First-principles data

Task: estimate the HISS result for Cd2ZnSeS2 in Cmc21.
Answer: cell volume per atom 24.2 Å^3/atom

Q: What does GGA-PBEsol give for Mg3RhAg2 in P4/mmm?
A: The cell volume per atom is 16.7 Å^3/atom.

Q: What does vdW-DF-C09 give for Pt5TiP in P4/mmm?
A: The cell volume per atom is 15.1 Å^3/atom.

Q: What does SCAN give for Ag2MgGeSe4 in I-42m?
A: The cell volume per atom is 25.7 Å^3/atom.

Task: estimate the r²SCAN result for La2CuZnSi2 in Amm2.
Answer: cell volume per atom 22.1 Å^3/atom

Task: estimate the r²SCAN result for CoV in Pm-3m.
Answer: cell volume per atom 12.1 Å^3/atom

Q: What does rVV10 give for PtSnS2Te2 in P2/m (uniaxial strain ε = -2.4% along [100]) (remark: doubtful: it relaxed to a cell whose proportions differ from the given one's by over 8%)?
A: The cell volume per atom is 25.7 Å^3/atom.

Task: estimate the rVV10 result for Ge6SSeTe4 in P3m1.
Answer: cell volume per atom 27.2 Å^3/atom

Task: estimate the OFR2 result for NiAuSn2 in P-3m1.
Answer: cell volume per atom 19.2 Å^3/atom

Task: estimate the Stillinger-Weber (force field) result for Cd4SSe3 in R3m.
Answer: cell volume per atom 26.9 Å^3/atom

Task: estimate the HSE result for Sc2Te in P6_3mc.
Answer: cell volume per atom 26.2 Å^3/atom

Task: estimate the HSE result for CuAuSrSi2 in I-4m2 (uniaxial strain ε = +1.6% along [001]).
Answer: cell volume per atom 18.8 Å^3/atom